Simulation summary

Q: What does r2SCAN give for calcium niobium nitride (Ca2NbN3) in #15 ((010) in-plane biaxial strain of -3%, no out-of-plane cell relaxation)?
A: The electron effective mass is 0.90 m_e.

Task: estimate the rev-vdW-DF2 result for Sr2SI2 in #164.
Answer: electron effective mass 0.59 m_e

Task: estimate the LDA result for a sheet of Ge2Bi2S5 (lattice parameters set to Ge2Bi2Se5 values).
Answer: electron effective mass 0.15 m_e

Q: What does TPSS give for VNbO5 in P4/nmm (remark: doubtful)?
A: The electron effective mass is 1.41 m_e.

Task: estimate the OFR2 result for AgNCO in #160.
Answer: electron effective mass 0.65 m_e

Q: What does r2SCAN give for monoclinic benzene (C6H6) in #14?
A: The electron effective mass is 1.53 m_e.

Q: What does HSE06 give for Cs2Ba2STe2 in C2/m?
A: The electron effective mass is 0.28 m_e.

Q: What does HISS give for C12H12N2Te2 in P-1 (at 4 GPa)?
A: The electron effective mass is 0.71 m_e.